[TPSS] alpha-B(0001) (space group R-3m, No. 166), 4.2 Å slab (remark: doubtful: it includes the strain energy of another functional's geometry): surface energy γ = 3.48 J m⁻²
[PET-MAD-S 1.6 (machine-learned potential)] HgCd2SeTe2(11-20) (space group P3m1, No. 156), 9.0 Å slab: surface energy γ = 0.24 J m⁻²
[DFT (PBEsol)] Pt2Ti2GeSi(11-20) (space group R3m, No. 160), 4.2 Å slab: surface energy γ = 2.09 J m⁻²
[EAM (force field)] ZrTa2 (space group I4/mmm), (100) surface, 5.0 Å film: surface energy γ = 2.10 J m⁻²
[optB88-vdW] LaRhGe3 (space group I4mm), (100) surface, 8.9 Å film (remark: doubtful: it includes the strain energy of another functional's geometry): surface energy γ = 1.07 J m⁻²
[DFT (PBE)] PdIrGe(1 0 0) (space group P4/nmm, No. 129), 5.8 Å slab: surface energy γ = 1.41 J m⁻²
[DFT (LDA)] NiMgO2(11-20) (space group R-3m, No. 166), 4.5 Å slab (remark: doubtful: it includes the strain energy of another functional's geometry): surface energy γ = 2.15 J m⁻²
[MACE-MPA-0 (machine-learned potential)] tetragonal LaOCl(1 0 0) (space group P4/nmm, No. 129), 6.1 Å slab: surface energy γ = 0.78 J m⁻²